orthorhombic Sr₂SnS₄ (100)/α-Zn₂SiO₄ (11-20) interface; r2SCAN+rVV10 with HSE06 band edges; VBO (Sr₂SnS₄ relative to Zn₂SiO₄): 1.78 eV; CBO (Sr₂SnS₄ relative to Zn₂SiO₄): 0.52 eV
trigonal Si₃N₄ (10-10)/tetragonal LaCuOS (102) interface; r2SCAN+rVV10 with HSE06 band edges; VBO (Si₃N₄ relative to LaCuOS): -1.75 eV; CBO (Si₃N₄ relative to LaCuOS): 1.53 eV
cubic GaP (110)/tetragonal Si₃Ge (112) [diamond structure (110)] interface; r2SCAN+rVV10 (remark: not checked against measurements); VBO (GaP relative to Si₃Ge): -0.60 eV; CBO (GaP relative to Si₃Ge): 0.72 eV
cubic KZnF₃ (100)/tetragonal MgSiAs₂ (001) interface; r2SCAN+rVV10 with HSE06 band edges; VBO (KZnF₃ relative to MgSiAs₂): -3.28 eV; CBO (KZnF₃ relative to MgSiAs₂): 1.34 eV